With DFT-HSE06, we obtain for a Mn_Hf center in monoclinic HfO2 (defect charge -2, spin magnetic moment 5 μ_B) an on-site force constant of Mn along the softest direction of 7.3 eV/Å², an intermediate principal value of the onsite force-constant tensor Φ_ii of the manganese atom of 9.4 eV/Å² and a maximum principal value of the onsite force-constant tensor Φ_ii of the manganese atom of 10.4 eV/Å².